Calculated properties

1. Gd<sub>3</sub>CuSiS<sub>7</sub> in P6<sub>3</sub>: r²SCAN depth of the other spin channel's band edge below the valence band maximum 0.04 eV, opposite-spin conduction band edge above the CBM 0.07 eV